Simulation summary

In2GaSb3 [P3m1] / SevenNet-0 (machine-learned potential) / atomic volume 34.4 A^3/atom
ordered Si0.75Ge0.25O2 [P-4m2] / rigid-ion Morse (force field) / atomic volume 17.9 A^3/atom